Computed values

gaseous Ru(NH2)⁻, triplet, anion of: amidoruthenium
functional: r2SCAN-D4//ωB97X-D3(BJ)
remark: a ground state's spin is unsure
change in electronic energy from triplet to quintet: 0.06 eV

β-silicon nitride, C incorporated on the N sublattice next to Ge incorporated on the Si sublattice, charge +1, C1 symmetry, atom: the defect's C, with 1 N, 2 Si and 1 Ge as neighbours
functional: HSE06 at r2SCAN's lattice
highest local vibrational mode (LVM) frequency with only this atom allowed to move: 822 cm^-1

chlorinated m-HfO₂(1̄11) with 9.2 Cl/nm², reaction Hf* + NMe3(g) → Hf(NMe3)* at a top Hf atom (originally bonded to 4 O and 3 Cl), surface unit cell of 1.31 nm²
functional: HSE06-D3(BJ)//r2SCAN+rVV10
remark: not checked against measurements; includes the strain of a crowded layer; may include a rearrangement of the surface
reaction energy ΔE for taking up the ligand: -1.21 eV

MoH2(cyclo[CCHCHCHCH])Cp adsorbed on Si-terminated tetragonal MoSi2(112)
functional: rev-vdW-DF2
longest C-C bond length in the adsorbate: 1.52 Å
longest Mo-H bond length in the adsorbate: 1.95 Å

Lu2Zn17 (space group R-3m), r2SCAN structure
functional: r2SCAN with spin–orbit coupling
Sharvin conductance per unit area through the (0001) plane: 0.395 ×10¹⁵ S/m²
Sharvin conductance per unit area through the (101̄0) plane: 0.388 ×10¹⁵ S/m²
Sharvin conductance per unit area through the (112̄0) plane: 0.384 ×10¹⁵ S/m²
Sharvin conductance per unit area through the (101̄1) plane: 0.395 ×10¹⁵ S/m²

the gas-phase dissociative electron attachment e⁻ + CF2=CH → CF2C⁻ + H, parent molecule: 2,2-difluorovinyl radical
functional: CCSD(T)//ωB97X-D3(BJ)
remark: not checked against measurements
Eth (thermochemical, 0 K): 2.06 eV

molybdenum phosphide (space group P6̄m2), unsupported 0.8-nm-thick nanosheet with (0001) faces, made, 5-atomic-layer slab, Mo termination on both surfaces, ordered Cl overlayer adsorbed on the upper one at a coverage of 5.5 atoms/nm², 300 K, current ∥ [11̄00]
functional: PBEsol on rescaled r2SCAN geometries
remark: not checked against measurements; the adsorbed atoms are so close that they probably repel and overlap; for the clean film: functionals differ widely on its moments
ballistic conductance relative to the clean film along the same crystal direction: 0.708

one Ru atom on free-standing monolayer h-BN with a single B vacancy, at 6% biaxial tension
functional: HSE06+rVV10 on r2SCAN+rVV10 geometries
remark: the same calculation in r2SCAN+rVV10 missed its lab check
binding energy at the global-minimum site with respect to the free atom, positive if bound: 8.83 eV
energy at the top of the pass-through barrier, relative to the atom far from the sheet: -8.13 eV
energy at the global minimum site vs. adatom on the pristine sheet: -7.47 eV
transition-state energy for passing through the sheet, relative to an adatom on the pristine sheet: -6.77 eV

gas-phase reaction BCl2(OEt) → BCl(OEt) + Cl
functional: PBE0-D3(BJ)
reactant B-Cl distance to the leaving group: 1.765 Å
Wiberg-Mayer bond order to the leaving group (total): 1.12
compliance-based force constant of the bond that breaks: 322 N/m
net Bader charge on the leaving group in the reactant: -0.71 e
unrelaxed electronic dissociation energy: 505 kJ mol⁻¹

K–Te pair (neutral atoms, isolated), b = 0 trajectory on the lowest electronic state found, as a function of relative translational energy
functional: scalar-relativistic PBE0
remark: not checked against measurements
classical turning point at 1 eV: 2.187 Å
classical turning point at 3 eV: 2.042 Å
classical turning point at 10 eV: 1.773 Å
classical turning point at 30 eV: 1.472 Å
classical turning point at 100 eV: 1.153 Å
classical turning point at 300 eV: 0.860 Å

C2 on the (0001) surface of ruthenium precovered with 3.9 oxygen atoms per nm², 1.02 nm² surface supercell
functional: rev-vdW-DF2
nearest-neighbour C_ads–Ru_surf distance: 2.03 Å
C–C bond distance in the adsorbate: 1.37 Å

platinum dialuminide (space group Fm3̄m), missing Pt atom
functional: PBEsol + dilute-defect thermodynamics with r2SCAN vibrations
remark: the same calculation in r2SCAN missed its lab check on diffusion in compounds
log10 of the equilibrium defect concentration per lattice site at 400 °C in the stoichiometric crystal: -12.1
lg cd at thermal equilibrium, 400 °C, +0.2 at.% Al off stoichiometry, cd per lattice site: -9.9
lg cd at thermal equilibrium, 400 °C, +0.2 at.% Pt off stoichiometry, cd per lattice site: -13.2

SiO₂(0001) (α-quartz) with a surface hydroxyl density of 9.7 nm⁻² in the form of geminal silanols, etch step (*O)2SiF(OH) + HCl(g) → (*O)SiClF(OH) + *OH (HCl breaking the Si-O back bond), surface unit cell of 1.44 nm²
functional: rev-vdW-DF2//r2SCAN+rVV10
remark: not checked against measurements
E_ads of the reactant prior to reaction (more negative = stronger binding): -0.27 eV
ΔE_rxn (separated reactants → product): 0.81 eV
minimum ΔE_rxn over the sites sampled (separated reactants → product): 0.31 eV

the first intermediate in the aqueous cleavage of the Si-N bond of Si(NH2)2F-NHSiH3 (a cluster model of silicon nitride) by H3PO4, 4 further explicit waters, etchant at 1 mol/L, associative path; at this point: adduct
functional: ωB97M-V/SMD//B3LYP-D4
Wiberg bond order (WBO) of the silicon–nitrogen bond to the leaving group: 0.79
IAO charge on the central Si atom: 1.80 e
IAO partial charge of the leaving nitrogen atom: -1.18 e
Wiberg bond order (WBO) of the new silicon–oxygen bond: 0.59

aluminum (space group Fm3̄m), defect pair of silicon and off-center fluorine, each replacing one aluminum atom,, supercell of 108 sites, pair distance 3.23 Å, ideal sites 2.82 Å apart, 1 shared host neighbour, F with 3 neighbouring Al
functional: PBEsol on rescaled r2SCAN geometries
remark: the same calculation in r2SCAN missed its lab check on indium's pairs in Cu and Ag; takes r2SCAN's k-mesh correction, which is too large for this functional; may include binding to the vacancy beside F
E_bind (> 0 attractive, < 0 repulsive): 0.070 eV

CFO* → CO* + F* on Rh(211)
functional: harmonic transition-state theory on RPBE//rev-vdW-DF2
remark: the saddle is mainly another motion than the bond's breaking
log10(kf/s⁻¹) at 200 °C: 10.3
log10(kf/s⁻¹) at 300 °C: 10.8
log10(kf/s⁻¹) at 400 °C: 11.2
common logarithm of the rate constant of the back reaction in s⁻¹ per site, at 300 °C and unit coverages: -0.1

surface-hydroxylated m-ZrO₂(1̄11) (4.5 OH_br/nm²), O atom (in C7H12NOZr; bonded to H and Zr, and to Zr of the surface) of the adsorbed product of the step O-Zr(C5H5)(NMe2)2* + H2O → O-Zr(C5H5)(NMe2)(OH)* + HNMe2 (earlier: ZrCp(NMe2)3 binds at O-H and loses NMe2 as HNMe2), coverage = 0.75/nm2
functional: r2SCAN ΔSCF on r2SCAN+rVV10 geometries
remark: its lab check passed, but had no case like this; the product may have lower forms
O 1s BE (vs. E_vac of the adsorbate-free surface, one-point calibration to experiment): 536.66 eV
O 1s core-level shift with respect to the substrate line: 2.00 eV
O 1s core-level shift excluding final-state screening, relative to the same line of the substrate: 0.95 eV
screening component of the substrate-referenced oxygen 1s binding-energy shift: 1.05 eV

wurtzite Al0.83Sc0.17N with Lu on 4.17% of the cation sites, stress-free, one quasi-random Al38Sc8Lu2N48 cell, uniform polarization reversal through the layered hexagonal structure
functional: HSE06 on r2SCAN+rVV10 geometries
remark: not checked against measurements
barrier height for polarization switching: 149.5 meV per formula unit

second transition structure along the aqueous pathway for HF-facilitated Si–N scission by water in silicon nitride modeled as a Si(OH)₃-NHSiH₃ cluster, 3 further explicit waters, etchant at 1 mol/L, associative path; at this point: Si-N breaks and H transfer
functional: ωB97M-V/SMD//B3LYP-D4
Wiberg bond order (WBO) of the silicon–nitrogen bond to the leaving group: 0.20
IAO charge on the central Si atom: 1.89 e
IAO partial charge of the leaving nitrogen atom: -0.97 e

amorphous In-Ga-Zn-O (In:Ga:Zn = 4:1:1), Ga atom (bonded to 5 O at 1.90 to 2.00 Å), defect-free, melt-quenched sample 3
functional: LAK on r2SCAN geometries
remark: such values missed their lab check; a learned potential made the glass
NQCC C_Q for Ga-71: 11.3 MHz

a shorted capacitor of polar (Pca21) ZrO2 (001) between Ta-ended TaN(111) electrodes, 8 cation planes thick, rock-salt TaN strained to fit the film, abrupt single-domain model, polarization counted from cubic fluorite
functional: LDA on r2SCAN+rVV10 geometries
remark: the same calculation in HSE06 missed its lab check; an electrode reconstructed
electron barrier height for polarization directed away from the interface: 0.69 eV
EC − EF at the interface that the polarisation points towards: 1.20 eV
p-type Schottky barrier with polarisation pointing away from the interface: 3.13 eV
hole SBH at the interface on the head side of the polarization vector: 2.61 eV

gas-phase reaction SnH3(OMe) → SnH4 + HCHO
functional: ωB97M-V//PBE0-D3(BJ)
remark: not checked against measurements
HTS − H_reactants at 298 K, single step: 227.3 kJ mol⁻¹
Δ‡G (one step, 298 K, 1 bar): 230 kJ mol⁻¹
Δ‡G (one step, 500 K, 1 bar): 231 kJ mol⁻¹
Δ‡G (one step, 700 K, 1 bar): 233 kJ mol⁻¹

gas-phase dissociative electron attachment e⁻ + FeCpH(CO)2 → FeCpH(CO)⁻ + CO
functional: r2SCAN-D4//ωB97X-D3(BJ)
remark: not checked against measurements
Eth (thermochemical, 0 K): 0.94 eV

amorphous InGaZnO₄ quenched at 3 K/ps, O atom (bonded to 3 In and 1 Ga; 3.63 Å from the defect) at interstitial H (charge -1; as a hydroxyl; nearest metals Ga at 2.4 Å, In at 2.5 Å, Zn at 2.6 Å, In at 2.6 Å and Ga at 3.5 Å)
functional: DFT-r2SCAN
remark: such values missed their lab check; a learned potential made the glass; metals trap two of the electrons, and in HSE06 such forms are almost never as stable as charge +1; includes a lasting rearrangement of the glass
¹⁷O quadrupolar coupling constant C_Q: 2.63 MHz
electric-field-gradient (EFG) asymmetry η: 0.83